Computed values

DFT-PBEsol predicts that the band of the Si-As stretch of AsH2 bonded to Si (mixed with the motion of the slab's own bonds; one mode per cell) at the reacting site after the step AsH3(g) → AsH2* + H* (at the two atoms of one dimer (bare Si and bare Ge)) on clean Si(001)-2×1 (2.4 nm² cell) (remark: not checked against measurements; the product may have lower forms; less sure, as it couples to atoms that were held) has an absolute IR intensity A per cell (E-field perpendicular to the surface) of 1.2 km/mol. DFT-PBEsol predicts that the band of the umbrella of CH3 bonded to Si (one mode per cell) at the reacting site after the step O-H* + SiMe2(NMe2)2 → O-SiMe(NMe2)2* + CH4 on α-cristobalite SiO2(101) surface with 4.9 single silanol groups per nm² (cell covering 1.6 square nanometres) (remark: not checked against measurements; the product may have lower forms) has an absolute IR intensity A per cell (E-field perpendicular to the surface) of 7.1 km/mol.